First-principles data

1. CdHfF₆, (001) film, thickness of about 8 Å, with substitution of the outermost F by H: HSE12s theoretical energy gap 4.36 eV